{"compound": "tetragonal ordered Cd0.5Zn0.5Te", "space_group": "P-4m2, no. 115", "system": "under uniaxial strain of -1.6% in the [001] direction", "method": "PBE", "min. optical phonon freq. at Γ (imag. as negative) [cm^-1]": 44.19}